[r2SCAN] Zr6FeCu (space group I4/mmm): ΔHf = -0.03 eV atom⁻¹
[r2SCAN+rVV10] SnTe2S6 (space group C2/m): ΔHf = -0.11 eV atom⁻¹
[r2SCAN] Zr5InSn3 (space group P63/mcm): ΔHf = -0.60 eV atom⁻¹
[r2SCAN] NaLi2Bi (space group Fm-3m): ΔHf = -0.60 eV atom⁻¹